First-principles data

At the HISS level, Sn6CGe5 [P1] shows a D(E) averaged from about 0.4 eV below to about 0.4 eV above E$_F$ of 0.114 states/eV per atom.
According to HSE06, neutral Pd on the Ir site in tetragonal intermetallic IrPd$_2$Zn$_5$ [I4/mmm] (32-atom simulation cell) has a D(E) averaged from about 0.4 eV below to about 0.4 eV above E$_F$ of 0.218 states/eV per atom.
According to HISS, a neutral Au vacancy (next to 1 Au, 12 Ni and 3 Sc) in rhombohedral intermetallic ScNi$_8$Au$_3$ [R3m] (36-atom simulation cell) has a D(E) averaged from about 0.4 eV below to about 0.4 eV above E$_F$ of 0.477 states/eV per atom.
According to r2SCAN, orthorhombic intermetallic SrAuAl [Pnma] has a D(E) averaged from about 0.4 eV below to about 0.4 eV above E$_F$ of 0.434 states/eV per atom.
At the HSE06 level, As substituting for P in Y2PTe [R-3m] (25% As) shows a D(E) averaged from about 0.4 eV below to about 0.4 eV above E$_F$ of 0.305 states/eV per atom.
At the HSE06 level, a neutral Ru vacancy in tetragonal intermetallic Zr$_3$RuFe$_2$ [P4/mmm] (24-atom simulation cell) shows a D(E) averaged from about 0.4 eV below to about 0.4 eV above E$_F$ of 0.505 states/eV per atom, a spin polarization near E$_F$ of -3.27 %, a total magnetization of the cell of 9.418 μB and a maximum local spin moment of 2.434 μB.
According to r2SCAN+SOC, monoclinic intermetallic LaYSn$_2$ [Pm] has a D(E) averaged from about 0.4 eV below to about 0.4 eV above E$_F$ of 0.624 states/eV per atom and a mixing enthalpy with respect to Cmcm LaSn and Cmcm YSn of 26.06 meV atom⁻¹.
At the HSE06 level, Ta5Nb6Pd [Immm] shows a D(E) averaged from about 0.4 eV below to about 0.4 eV above E$_F$ of 0.801 states/eV per atom.
According to PBEsol, Ta3MoN4 [P2/m] has a D(E) averaged from about 0.4 eV below to about 0.4 eV above E$_F$ of 0.342 states/eV per atom.
At the r2SCAN level, monoclinic intermetallic Nb$_5$Rh [P2/m] shows a D(E) averaged from about 0.4 eV below to about 0.4 eV above E$_F$ of 0.815 states/eV per atom, an isotropic shear modulus μ (Hill approximation) of 60.34 GPa, a polycrystalline Young's modulus (Hill) of 164.1 GPa, a Hill-averaged Poisson ratio of 0.360, a polycrystalline longitudinal elastic wave velocity v$_l$ of 5.495 km/s and a transverse elastic wave velocity in the polycrystal of 2.570 km/s.
At the r2SCAN+SOC level, a neutral Pd vacancy in rhombohedral intermetallic BaSrPdAl [R3m] (28-atom simulation cell) shows a D(E) averaged from about 0.4 eV below to about 0.4 eV above E$_F$ of 0.889 states/eV per atom.
According to r2SCAN+SOC, Cu at the Ti position in monoclinic zirconium titanium telluride (ZrTiTe$_4$) [P2/m] (site fraction 1/4) has a D(E) averaged from about 0.4 eV below to about 0.4 eV above E$_F$ of 0.429 states/eV per atom.
At the optPBE-vdW level, a neutral Ir-on-Ga antisite (site 1 of 2) in FeIr4ZnGa2 [P4/mmm] (32-atom cell) shows a D(E) averaged from about 0.4 eV below to about 0.4 eV above E$_F$ of 0.477 states/eV per atom, a spin polarization near E$_F$ of -5.37 %, a total magnetization of the cell of 15.99 μB and a maximum local spin moment of 3.095 μB.
At the PBEsol level, Cd at the Ag position (site 2 of 2) in orthorhombic intermetallic Ag$_2$La$_4$HgSn [Pmmm] (25% Cd substitution) shows a D(E) averaged from about 0.4 eV below to about 0.4 eV above E$_F$ of 0.997 states/eV per atom.
According to r2SCAN+rVV10+SOC, YNiSn [P31m] has a D(E) averaged from about 0.4 eV below to about 0.4 eV above E$_F$ of 0.417 states/eV per atom.
According to HSE06+D3(BJ), a neutral Bi vacancy (site 1 of 2) in tetragonal BaBi$_4$O$_6$Cl$_2$ [I4/mmm] (26-atom simulation cell) has a D(E) averaged from about 0.4 eV below to about 0.4 eV above E$_F$ of 0.509 states/eV per atom.
At the r2SCAN level, Ni5GeSi [P4/mmm] shows a D(E) averaged from about 0.4 eV below to about 0.4 eV above E$_F$ of 0.448 states/eV per atom.
According to HSE06, tetragonal intermetallic Mn$_2$Pd$_7$Sn$_3$ [I4/mmm] has a D(E) averaged from about 0.4 eV below to about 0.4 eV above E$_F$ of 0.308 states/eV per atom, a spin polarization near E$_F$ of -0.86 % and a maximum local spin moment of 4.478 μB.
At the HSE06 level, Li substituting for Ag in Ag4In [I4/m] (25% Li) shows a D(E) averaged from about 0.4 eV below to about 0.4 eV above E$_F$ of 0.244 states/eV per atom.
According to r2SCAN+SOC, a substitutional Pt atom in bcc V (6.25% Pt substitution) has a D(E) averaged from about 0.4 eV below to about 0.4 eV above E$_F$ of 1.312 states/eV per atom.
According to EV93, As at the Al position in cubic intermetallic MnAl [Pm$\bar{3}$m] (site fraction 1/16) has a D(E) averaged from about 0.4 eV below to about 0.4 eV above E$_F$ of 0.832 states/eV per atom, a spin polarization near E$_F$ of -28.50 % and a maximum local spin moment of 2.910 μB.
At the r2SCAN level, Be at the Ru position in tetragonal SrRuO$_3$ [I4/mcm] (site fraction 1/8) shows a D(E) averaged from about 0.4 eV below to about 0.4 eV above E$_F$ of 0.203 states/eV per atom, a spin polarization near E$_F$ of -65.85 %, a total magnetization of the cell of 16 μB and a maximum local spin moment of 1.419 μB.
At the N12 level, Zn at the Fe position in tetragonal intermetallic Fe$_2$PtNi [I4/mmm] (site fraction 1/16) shows a D(E) averaged from about 0.4 eV below to about 0.4 eV above E$_F$ of 0.829 states/eV per atom, a spin polarization near E$_F$ of -33.93 % and a maximum local spin moment of 2.638 μB.
At the r2SCAN+D3(BJ)-ATM level, a neutral Pd vacancy (site 2 of 5) in tetragonal intermetallic Sc$_3$Pd$_{12}$Sn [P4/mmm] (32-atom simulation cell) shows a D(E) averaged from about 0.4 eV below to about 0.4 eV above E$_F$ of 0.528 states/eV per atom.
At the vdW-DF-cx level, neutral Sc on the Hf site in tetragonal intermetallic ScHfZr$_2$ [P4/mmm] (32-atom simulation cell) shows a D(E) averaged from about 0.4 eV below to about 0.4 eV above E$_F$ of 1.439 states/eV per atom.
At the PBEsol level, Ta substituting for V in WTiV2O8 [Cmmm] (1 in 4) shows a D(E) averaged from about 0.4 eV below to about 0.4 eV above E$_F$ of 0.446 states/eV per atom, a spin polarization near E$_F$ of 41.49 %, a total magnetization of the cell of 6.061 μB and a maximum local spin moment of 1.459 μB.
At the r2SCAN level, neutral Co on the Rh site (next to 2 Co and 10 Rh) in cubic intermetallic Rh$_7$Co [Fm$\bar{3}$m] (32-atom simulation cell) (remark: not the ground state) shows a D(E) averaged from about 0.4 eV below to about 0.4 eV above E$_F$ of 1.150 states/eV per atom, a spin polarization near E$_F$ of -9.04 % and a maximum local spin moment of 2.338 μB.
At the v2-sregTM level, rhombohedral intermetallic Mg$_2$Fe$_3$Sn [R$\bar{3}$m] shows a D(E) averaged from about 0.4 eV below to about 0.4 eV above E$_F$ of 0.799 states/eV per atom, a spin polarization near E$_F$ of -46.58 % and a maximum local spin moment of 2.181 μB.
According to r2SCAN+rVV10, neutral Ir on the Ta site in tetragonal intermetallic TaIrCo$_6$ [P4/mmm] (32-atom simulation cell) has a D(E) averaged from about 0.4 eV below to about 0.4 eV above E$_F$ of 0.920 states/eV per atom, a spin polarization near E$_F$ of -47.41 %, a total magnetization of the cell of 41.67 μB and a maximum local spin moment of 1.946 μB.
According to HSE06, a neutral N vacancy (next to 1 Ti and 5 Zr) in tetragonal zirconium titanium nitride (Zr$_3$TiN$_4$) [I4/mmm] (32-atom simulation cell) has a D(E) averaged from about 0.4 eV below to about 0.4 eV above E$_F$ of 0.312 states/eV per atom.
At the HSE06 level, tetragonal strontium palladium phosphide (SrPdP) [I4$_1$md] shows a D(E) averaged from about 0.4 eV below to about 0.4 eV above E$_F$ of 0.355 states/eV per atom.
According to r2SCAN, Be at the Au position (next to 10 Au and 2 Sn) in rhombohedral intermetallic Au$_5$Sn [R32] (site fraction 1/20) has a D(E) averaged from about 0.4 eV below to about 0.4 eV above E$_F$ of 0.263 states/eV per atom.